Calculated properties

At the scalar-relativistic Hartree-Fock level, an isolated F⁰–Ir⁰ atom pair (lowest electronic state found, relative to the separate atoms) (remark: not checked against measurements; lacks spin-orbit coupling, which matters here) shows a V(r = 0.8 Å) of 177.2 eV, a V(r = 0.9 Å) of 106.2 eV, a V(r = 1 Å) of 64.13 eV, a V(r = 1.1 Å) of 37.84 eV, a V(r = 1.2 Å) of 21.37 eV and a V(r = 1.3 Å) of 11.28 eV.

At the r2SCAN+rVV10 level, a shorted capacitor of tetragonal (P4mm) PbTiO3 (001) between SrO-ended SrRuO3(001) electrodes (17 cation planes thick, ending in TiO2, cubic perovskite SrRuO3 strained to fit the film, abrupt single-domain model, with Al in place of all the outermost cations at its top interface, polarized toward the top interface, at the interface that the polarization points away from) (remark: not checked against measurements) shows an interfacial separation (outermost film cations to first electrode plane) of 2.13 Å, a buckling of the interfacial electrode plane of 0.34 Å, a Bader charge per unit area of the electrode half nearer the interface of 3.41 e/nm², a mean O Bader charge (outermost O sites of the film) of -1.29 e and a maximum protrusion of film oxygen beyond the film's outermost cations of 0.31 Å.